Calculated properties

Crystal; Space group; Theory; Average volume per atom [Å^3/atom]
CuCoScF7; P-1; r²SCAN+U; 12.1
AgGeF3; No. 36; r2SCAN; 14.9
VRu2O4F2; No. 58; r²SCAN+U; 10.9
Sr2MgIn2N4; C2/m; r2SCAN; 16.5